Calculated properties

HSE06 + spin-orbit coupling gives holes in Ir₂ZnB₂ [No. 139] a S at carrier concentration 1e+18 cm⁻³ and T = 300 K of 17 uV/K, a S at carrier concentration 1e+19 cm⁻³ and T = 300 K of 17 uV/K, a S at carrier concentration 1e+20 cm⁻³ and T = 300 K of 18 uV/K and a S at carrier concentration 1e+21 cm⁻³ and T = 300 K of 19 uV/K.
HSE06 predicts that Ba on Si's site in 3C-SiC [F-43m] has a zero-phonon transition energy for hole capture by the q = 0 defect of 1.31 eV, an E_rel (h⁺ capture at q = 0) of 0.45 eV, an avg. phonon energy (h⁺ capture at q = 0) of 73 meV, a lower bound on the electron–phonon coupling strength (Huang–Rhys S) for hole capture at defect charge 0 of 6.1, a classical nonradiative hole-trapping barrier (defect charge 0 before capture) of 0.42 eV and an Eem (radiative h⁺ capture, initial charge 0) of 0.86 eV.
r2SCAN with HSE06 band edges gives W on V's site in SrV2O6 [C2/m] (in the growth that favours it most) (remark: further charges may be stable; The perfect crystal gains by a distortion that a defect or a carrier set off in another calculation, so it is probably unstable at 0 K, and these numbers are for the undistorted form) a formation energy in the 0 charge state with the Fermi level at the valence band maximum of 0.39 eV.
r2SCAN predicts that Ag₂HgGeS₄ [No. 7] has an RMS atomic displacement (Ge, a axis, 298 K) of 0.106 Å, a root-mean-square displacement of germanium atoms along b at 298 K of 0.108 Å, a square root of the c-axis mean-square displacement (MSD) of Ge at 298 K of 0.109 Å, an RMS atomic displacement (S, a axis, 298 K) of 0.129 Å, a root-mean-square displacement of sulfur atoms along b at 298 K of 0.141 Å and a square root of the c-axis mean-square displacement (MSD) of S at 298 K of 0.133 Å.
r2SCAN shifted to the HSE06 gap predicts that PtAu(SO₄)₂ [No. 12] has a real part of the complex refractive index at 589 nm of 1.27.
HSE06 predicts that the silver interstitial in glassy indium-oxygen (40 at.% In and 60 at.% O) (site average) (remark: this method failed its lab check; a learned potential made the glass; only 2 of 6 sites gave a value) has a U_eff (q = +2) of 0.14 eV.
r2SCAN + spin-orbit coupling predicts that Nb₂FeRh₉ [No. 123] has an orbital contribution to the Nb magnetic moment with spins oriented along the c axis of 0.002 μB, an orbital contribution to the Fe magnetic moment with spins oriented along the c axis of 0.060 μB, a Nb orbital magnetic moment (spin quantization axis along a) of 0.001 μB and a Fe orbital magnetic moment (spin quantization axis along a) of 0.059 μB.
r2SCAN predicts that VPd5Pt6 [Immm] has a mean spins by Hirshfeld partitioning (V) of 0.65 μB.
r2SCAN+rVV10 gives Sn(NH2)2F2 [C2/m] (at 300 K) a grain-interior phonon thermal conductivity parallel to b at 100 nm grain size of 11 W/mK.
r2SCAN+U predicts that MnSbO4 [I41md] has an elastic tensor component C11 of 429 GPa, an elastic tensor component C12 of 8.6 GPa, an elastic tensor component C13 of 146 GPa, an elastic tensor component C33 of 380 GPa, an elastic tensor component C44 of 58.7 GPa and an elastic tensor component C66 of 48.1 GPa.
r2SCAN gives Sc₃Pd₂PtIn₃ [No. 189] an EFG Vzz (Pt) of 16.6 ×10²¹ V/m² and an asymmetry parameter of the electric field gradient at Pt of 0.00.
r2SCAN+rVV10 with HSE06 band edges predicts that monoclinic Bi₂Se₃O₁₀(100) on orthorhombic BiCuS₂(100) (remark: this method missed its lab check) has an Ec(Bi₂Se₃O₁₀) - Ec(BiCuS₂) of 0.36 eV.
r2SCAN + spin-orbit coupling gives La₂TiPd₃Sb₄ [No. 115] a MCA energy of -0.45 meV per magnetic atom.
r2SCAN + spin-orbit coupling predicts that MnCo₄Zn [No. 12] has a magnetic anisotropy constant K of 0.20 MJ/m³, a MCA energy of 0.018 meV per magnetic atom, a μ₀H_K of 0.29 T, a magnetic hardness parameter √(K/(μ₀M_s²)) of 0.29 and a theoretical limit of the magnetic energy product (BH)_max of 339 kJ/m³.
r2SCAN + spin-orbit coupling gives Cr₂RhC [No. 160] an orbital contribution to the Rh magnetic moment with spins oriented along [1 0.50 −0.14] of -0.005 μB.
r2SCAN gives NaEuCu₂F₈ [No. 97] a square root of the c-axis mean-square displacement (MSD) of Na at 298 K of 0.123 Å, a root mean square atomic displacement (Na, ⊥ c, 298 K) of 0.114 Å, a square root of the c-axis mean-square displacement (MSD) of Eu at 298 K of 0.075 Å, a root mean square atomic displacement (Eu, ⊥ c, 298 K) of 0.083 Å, a square root of the c-axis mean-square displacement (MSD) of Cu at 298 K of 0.086 Å and a root mean square atomic displacement (Cu, ⊥ c, 298 K) of 0.098 Å.
r2SCAN gives MgMnPt₂ [No. 123] an EFG Vzz (Pt) of 16.3 ×10²¹ V/m² and an asymmetry parameter of the electric field gradient at Pt of 0.64.
r2SCAN with HSE06 band edges predicts that a germanium vacancy in rutile GeO₂ [No. 136] has a (3-/4-) thermodynamic transition level above the valence band edge of 2.50 eV and a (3-/4-) thermodynamic transition level below the conduction band edge of 1.24 eV.
r2SCAN with HSE06 band edges predicts that Nb on Zr's site in Pb3ZrTi2O9 [Cm] (in the growth that favours it most) (remark: further charges may be stable) has an energy of defect formation with the Fermi level at the gap centre of -0.44 eV.
r2SCAN+rVV10 with HSE06 band edges gives substitutional manganese on the antimony site in YSbS₃ [No. 11] (growth conditions giving the lowest defect formation energy) (remark: further charges may be stable) an energy of defect formation with the Fermi level at the gap centre of 0.49 eV.
r2SCAN predicts that CoPt₂Zn [No. 47] has an asymmetry parameter of the electric field gradient at Co of 0.61, an EFG Vzz (Pt) of 19.3 ×10²¹ V/m² and an asymmetry parameter of the electric field gradient at Pt of 0.02.
r2SCAN + spin-orbit coupling gives holes in BaMg₂Si₂O₇ [No. 15] (remark: The holes are so heavy that they may hop rather than move in bands, which the calculation assumes) a largest ratio of power factor to scattering time at 300 K of 4.2 ×10¹⁰ W/(m K² s).
r2SCAN predicts that Ca₂LaPd [No. 63] has a ΔEf of -0.40 eV per atom.
r2SCAN predicts that Cu₃Au₃Ga [No. 176] has a magnitude of CQ(Au) of 51.8 MHz and a highest pure quadrupole resonance frequency of gold of 28.8 MHz.
r2SCAN+U gives BaFeSi4O10 [P21212] (at 300 K) an a-axis lattice thermal conductivity of a single 100 nm grain of 1.8 W/mK.
r2SCAN predicts that V2Te3 [P-1] has an elastic tensor component C14 of 1.5 GPa.
r2SCAN + spin-orbit coupling predicts that InS [Pnnm] has a Seebeck coefficient S (undoped, DOS scattering, 900 K) of -624 uV/K.
r2SCAN+rVV10 predicts that C₁₆H₁₆Se₄ [No. 14] has a mean Bader charge on carbon atoms of -0.13 e and a mean Bader charge on hydrogen atoms of 0.02 e.
r2SCAN gives La₂MgPt₂ [No. 127] an asymmetry parameter of the electric field gradient at La of 0.15.
r2SCAN + spin-orbit coupling gives electrons in Bi₃AsSe₃ [No. 11] (remark: The undoped crystal's own electrons and holes change the coefficient by 10 μV/K or more up to 10¹⁹ per cm³ at 300 K, up to 10¹⁹ at 600 K and up to 10²⁰ at 900 K, and the second set's often at heavier doping and lower temperature too. Those values hang on the gap, and on giving electrons and holes the same relaxation time. r2SCAN usually makes a gap too narrow. HSE06 gives these bands a gap of 0.04 eV) a S at carrier concentration 1e+18 cm⁻³ and T = 600 K of -39 uV/K.
r2SCAN+rVV10 predicts that Fm-3m TiC(100) on Ia-3 In2O3(100) (remark: this method failed a lab check: work of separation) has a work of separation per unit area of 1.29 J/m2.
r2SCAN gives SrIrPtGa₂ [No. 129] an EFG Vzz (Ir) of -12.9 ×10²¹ V/m² and an asymmetry parameter of the electric field gradient at Ir of 0.00.